SiOCH, modeled as methylated amorphous SiO₂ with 2.8 Si-CH₃ and 1.4 OH per nm², reaction Hacac → acac* + H* (by O-H scission, opening one of the surface's Si-O bonds; Hacac = acetylacetone (enol)), 1.45 nm² slab cell, gas phase at 10 Pa / transition-state theory on rev-vdW-DF2//r2SCAN+rVV10 (remark: this method missed its lab check on sticking probabilities; a lower path may exist; one patch of a glass that a learned potential made; the slab may have a lower form; with estimated vibrations) / log10 of the net rate per site in s⁻¹, ignoring competing reactions (150 °C): -13.1 / log10 of the net rate per site in s⁻¹, ignoring competing reactions (250 °C): -10.9 / log10 of the net rate per site in s⁻¹, ignoring competing reactions (350 °C): -9.4 / log10 of the net rate per site in s⁻¹, ignoring competing reactions (450 °C): -9.1